Simulation summary

We ran r2SCAN+rVV10 on Fd-3m MgAl2O4(100) on Pm-3m RuAl(100) (remark: this method missed its lab check) and found that its out-of-plane static dielectric constant of the film material (bulk value) is 7.88 and its bulk high-frequency dielectric constant of the film material along the film normal is 2.94.

We ran HSE06 + SOC on ZnSe/GaAs on ZnSe0.9375Te0.0625(110) and found that its hole barrier from ZnSe into GaAs is -0.952 eV, its calculated Eg(ZnSe) is 2.275 eV and its calculated Eg(GaAs) is 1.237 eV. Experiment gives the interface of GaAs with ZnSe a valence band offset of 1 eV (GaAs's edge is the higher, approximate, Zn-rich growth conditions).

When I4/mmm Ba2ZrS4(001) on P-42m AgIn5Se8(001) is calculated with r2SCAN+rVV10, the work of separation (WoS) is 0.48 J/m2, the minimum atom–atom distance between film and substrate is 2.41 Å and the interfacial dipole is -0.80 eV.

When Fd-3m Ti2C(111) on Fm-3m CaF2(111) is calculated with r2SCAN+rVV10 (remark: this method failed a lab check: work of separation), the work of separation (WoS) is 1.30 J/m2.